Computed values

triclinic F12NiV2 (space group P-1)
functional: rVV10
minimum optical phonon frequency ω_min at the Γ point (imaginary modes negative): 81.83 1/cm

PaCl4 (space group I41/amd), (110) surface, 11.7 Å film
functional: PBEsol
net magnetization: 0.20 μB/atom

monoclinic CCaLa2Sn (space group P2/m), indium-for-tin substitution, 1-in-6 replacement
functional: MS-PBEl
average DOS within approximately ±0.4 eV of the Fermi level: 0.480 states/eV per atom

monoclinic BeCu2GeS4 (space group C2)
functional: SCAN0
median optical transition energy: 7.646 eV

YbFe4Ge2 (space group P42/mnm), (100) surface, 10.6 Å film
functional: PBEsol
highest spin magnetic moment among all atomic sites: 2.067 μB

tetragonal BeNi2Si (space group P4/mmm), neutral silicon vacancy, 32-atom host supercell
functional: r2SCAN
mean radial displacement of the defect's first coordination shell (positive outward): -0.015 Å
largest displacement of a host atom: 0.072 Å

CaYAgS3 (space group C2/m), Te substituting for S (next to 4 Ag and 2 Y), 1 in 18
functional: PBEsol
substitution energy E_sub: 1.17 eV

tetragonal Ca2Ir3RuSi4 (space group P-4m2), yttrium-for-calcium substitution, 1-in-8 replacement
functional: BEEF-vdW
remark: doubtful: it includes the strain energy of another functional's geometry
substitution energy E_sub: -0.86 eV